First-principles data

Calculations on the tungsten-hydrogen pair (W(Hf)–Hᵢ) in ordered Hf₀.₅Zr₀.₅O₂ in Pc (polar orthorhombic phase, Hf and Zr in alternate (001) planes, charge 0, spin 1/2, about C1 symmetry, nucleus: Zr with 7 O at 2.04 to 2.26 Å, 3.49 Å from the atom with the most spin) with DD-PBE0 on HSE06 geometries (remark: hardly checked against measurements for such a metal; the isotropic part is numerically unsure by about 3 MHz; the isotropic part lacks core polarization) yield an a_iso(⁹¹Zr) of -9.46 MHz.
With HSE06 hybrid DFT, we obtain for the zirconium-oxygen pair (Zr(Si)–Oᵢ) in alpha-quartz SiO₂ (charge +1, spin 1/2, about C1 symmetry, nucleus: Zr with 6 O at 1.89 to 2.52 Å, part of the defect, 2.32 Å from the atom with the most spin) (remark: the isotropic part is numerically unsure by about 3 MHz; the isotropic part lacks core polarization) an a_iso(⁹¹Zr) of 2.78 MHz.
Calculations on Ga on Zr's site next to Nb on Zr's site in monoclinic ZrO2 in P21/c (charge -1, spin 1/2, about C1 symmetry, nucleus: Zr with 7 O at 2.06 to 2.27 Å, 3.43 Å from the atom with the most spin) with HSE06 hybrid DFT (remark: hardly checked against measurements for such a metal; the isotropic part is numerically unsure by about 3 MHz; the isotropic part lacks core polarization) yield an a_iso(⁹¹Zr) of -11.8 MHz.
With HSE06 hybrid DFT, we obtain for the calcium-zirconium pair (Ca(Ga)–Zr(Ga)) in monoclinic Ga₂O₃ (charge +1, spin 1/2, on the Ga site with 6 O at a mean 2.00 Å and the Ga site with 6 O at a mean 2.00 Å, about C1 symmetry, nucleus: Zr with 6 O at 1.96 to 2.18 Å, part of the defect, 5.15 Å from the atom with the most spin) (remark: the isotropic part is numerically unsure by about 3 MHz; the isotropic part lacks core polarization) an a_iso(⁹¹Zr) of 0.03 MHz.
With PBEsol on HSE06 geometries, we obtain for Zn on Al's site next to Zr on Al's site in wurtzite AlN in P63mc (charge -1, spin 1/2, about Cs symmetry, nucleus: Zr with 5 N at 1.99 to 2.70 Å, part of the defect and with the most spin) (remark: hardly checked against measurements for such a metal; much of the isotropic part may be the PAW potential's error; the isotropic part is numerically unsure by about 3 MHz; the orbital term is left out, and may be large; the isotropic part lacks core polarization) an a_iso(⁹¹Zr) of 68.1 MHz.
With DD-PBE0 on HSE06 geometries, we obtain for Zr on Hf's site next to interstitial N in monoclinic HfO2 in P21/c (charge +2, spin 1/2, about C1 symmetry, nucleus: Zr with 7 O at 2.07 to 2.29 Å and 1 N at 2.40 Å, part of the defect, 2.4 Å from the atom with the most spin) (remark: the isotropic part is numerically unsure by about 3 MHz; the isotropic part lacks core polarization) an a_iso(⁹¹Zr) of 5.47 MHz.
Calculations on the zirconium-zirconium pair (Zr(Al)–Zr(Al)) in sapphire (Al₂O₃) (charge -1, spin 1/2, about Ci symmetry, nucleus: Zr with 6 O at 2.07 to 2.23 Å, part of the defect and with the most spin, mean of 2 alike) with HSE06 hybrid DFT (remark: hardly checked against measurements for such a metal; much of the isotropic part may be the PAW potential's error; the isotropic part is numerically unsure by about 3 MHz; the orbital term is left out, and may be large; the isotropic part lacks core polarization) yield an a_iso(⁹¹Zr) of 26.0 MHz.
Calculations on the hydrogen-hydrogen pair (Hᵢ–Hᵢ) in zircon-type ZrSiO₄ (charge -1, spin 1/2, about C1 symmetry, nucleus: Zr with 8 O at 2.19 to 2.33 Å and 1 H at 2.31 Å, with the most spin) with DD-PBE0 on HSE06 geometries (remark: hardly checked against measurements for such a metal; this charge is never the stable one; much of the isotropic part may be the PAW potential's error; the isotropic part is numerically unsure by about 3 MHz; the orbital term is left out, and may be large; the isotropic part lacks core polarization) yield an a_iso(⁹¹Zr) of 137 MHz.
With DD-PBE0 on HSE06 geometries, we obtain for a zirconium dopant on a magnesium site (Zr(Mg)) in MgO (charge +1, spin 1/2, about D4h symmetry, nucleus: Zr with 6 O at 2.10 to 2.18 Å, part of the defect and with the most spin) (remark: hardly checked against measurements for such a metal; much of the isotropic part may be the PAW potential's error; the isotropic part is numerically unsure by about 3 MHz; the orbital term is left out, and may be large; the isotropic part lacks core polarization) an a_iso(⁹¹Zr) of 171 MHz.
Calculations on the zirconium-vacancy pair (Zr(Y)–V(Y)) in cubic Y₂O₃ in Ia-3 (charge -1, spin 1/2, on the Y site with 6 O at a mean 2.28 Å and the Y site with 6 O at a mean 2.28 Å, about C1 symmetry, nucleus: Zr with 6 O at 1.98 to 2.28 Å, part of the defect, 5.71 Å from the atom with the most spin) with r2SCAN on HSE06 geometries (remark: this charge is never the stable one; the isotropic part is numerically unsure by about 3 MHz; the isotropic part lacks core polarization; in a test radical the isotropic part was over 25% off the all-electron value) yield an a_iso(⁹¹Zr) of -0.52 MHz.